Computed values

CdSO4 (Cmcm); PET-OMAD-S (machine-learned potential); bulk modulus B 59 GPa